Computed values

Ru self-diffusion along the Σ7 (0001) twist grain boundary in hcp Ru
functional: DFT-PBEsol
remark: the same calculation in r2SCAN missed its lab check
Em(V_Ru) along [3-1-20]: 1.66 eV
Em(V_Ru) along [-15-40]: 1.66 eV
Ru self-interstitial Em ∥ [3-1-20]: 0.44 eV
Ru self-interstitial Em ∥ [-15-40]: 0.44 eV